Computed values

formula & case & theory & remark & infrared intensity I_⊥ (per cell, field perpendicular to the surface plane) [km/mol] \\
\hline
β-Si3N4(0001) with 6.0 OH and 6.0 NH per nm² & band of the bend of OH bonded to Si (mixed with the antisymmetric Si-N stretch of NH bonded to two Si; Si-O stretch of OH bonded to Si; the higher in wavenumber of 2 such; one mode per cell) at the reacting site after the step O-H* + HfCl4 → O-HfCl3* + HCl, 1.5 nm² cell & rev-vdW-DF2 & not checked against measurements; the product may have lower forms & 0.3 \\
OH-terminated amorphous InGaZnO4 (6.9 OH nm⁻²) & band of the bend of OH bonded to Ga and In (the higher in wavenumber of 2 such; one mode per cell) at the reacting site after the step O-MoO2Cl* + H2O → O-MoO2(OH)* + HCl (earlier: MoO2Cl2 binds at O-H and loses Cl as HCl), lateral cell size 1.2 nm² & r²SCAN+rVV10 & not checked against measurements; one small patch, and a learned potential made the glass; the product may have lower forms & 1.2 \\